Y₃BBi (Cmmm)
functional: r2SCAN+rVV10
bismuth 6p occupation number per atom: 3.8
normalized first moment of the occupied Bi 6p projected density of states about E_F: -2.91 eV

Hf₃Zr₂Sb₂ (C2/m)
functional: DFT (r2SCAN)
V/N: 23 Å3/atom

La₂CeTbN₄ (P2/m)
functional: DFT (r2SCAN)
ΔH_f: -1.7 eV per atom

Sr₆Sn₂NF (Fm-3m)
functional: r2SCAN+rVV10
EFG tensor eigenvalue V_zz for F: 0.00 ×10²¹ V/m²

Mg4RhAu3 (P4/mmm)
functional: DFT (r2SCAN)
remark: metallic, and in good metals electrons carry most of the heat
bulk/shear modulus ratio: 2.35
speed of longitudinal sound waves: 4.00 km/s
shear sound velocity: 2.09 km/s
mean sound velocity v_m: 2.33 km/s
characteristic Debye temperature Θ: 272 K
amorphous limit of the lattice thermal conductivity: 0.69 W/m-K

ScCo₄Sn (F-43m)
functional: DFT (r2SCAN)
Sc-3d N(E_F) per eV per Sc atom: 0.22
Co-3d N(E_F) per eV per Co atom: 1.30
Sn-5s N(E_F) per eV per Sn atom: 0.007
Sn-5p N(E_F) per eV per Sn atom: 0.073

Mn₂ZnN (C2/m)
functional: DFT (r2SCAN)
largest on-site spin moment (sphere-integrated): 3.13 μ_B

pseudobrookite-type FeTi₂O₅
functional: r2SCAN+U
iron 3d occupation number per atom: 6.1
normalized first moment of the occupied Fe 3d projected density of states about the VBM: -3.53 eV
titanium 3d occupation number per atom: 1.9
normalized first moment of the occupied Ti 3d projected density of states about the VBM: -4.97 eV
oxygen 2p occupation number per atom: 5.0
normalized first moment of the occupied O 2p projected density of states about the VBM: -4.28 eV

mazorite (Ba₃(PO₄)₂)
functional: DFT (r2SCAN)
mean Bader charge on barium atoms: 1.66 e
mean Bader charge on phosphorus atoms: 3.85 e
mean Bader charge on oxygen atoms: -1.58 e

orthoferrite SmFeO3 (Pnma)
functional: r2SCAN+U
conduction-band effective mass along a: 2.3 m₀
m_e*[001]: 6.5 m₀
electron m* (∥ b): 7.0 m₀

Sc₂Sb (P4/nmm)
functional: DFT (r2SCAN)
intraband plasma frequency: 2.95 eV
RMS Fermi velocity: 3.57 ×10⁵ m/s
interconnect figure of merit ρλ: 20.7 ×10⁻¹⁶ Ω m²
minimum unscreened plasma frequency: 1.74 eV
maximum plasma frequency: 3.40 eV
ρλ product along the best axis: 15.7 ×10⁻¹⁶ Ω m²

Th3HgC (Pm-3m)
functional: DFT (r2SCAN)
unscreened Drude plasma energy: 4.42 eV
lowest-energy plasmon: 9.25 eV
plasmonic FOM (−Re ε/Im ε) at 633 nm: 0.18
fraction of incident sunlight absorbed by an opaque specimen: 39 %
luminous transmittance T_lum for a 10 nm thin film: 20 %
interband ε_2 averaged over 800–2500 nm: 32

C₉H₁₃NO₄ (Cc)
functional: r2SCAN+rVV10
m_h* (∥ b): 2.8 m₀
hole effective mass at 3° from the normal to the bc plane: 42 m₀

La₄Au₉Al₁₃ (P-6m2)
functional: DFT (r2SCAN)
Au–Al nearest-neighbor distance: 2.55 angstrom
La–Au nearest-neighbor distance: 3.23 angstrom

Ca₅Ir₂Bi (I4/mcm)
functional: DFT (r2SCAN)
EFG tensor eigenvalue V_zz for Bi: 3.53 ×10²¹ V/m²
(V_xx − V_yy)/V_zz at the Bi site: 0.00
absolute value of the nuclear quadrupole coupling constant of bismuth: 36.0 MHz
max. NQR freq. (Bi): 6.00 MHz

C₁₉H₁₆N₂O₂S (P-1)
functional: r2SCAN+rVV10
conduction-band density-of-states effective mass: 14 m₀
N_c at room temperature: 1.4e+21 per cm³
CB1–CB2 separation: 0.13 eV
hole effective mass m_h*: 5.5 m₀
hole density-of-states effective mass: 4.6 m₀
effective density of states at the valence band edge at room temperature: 2.5e+20 per cm³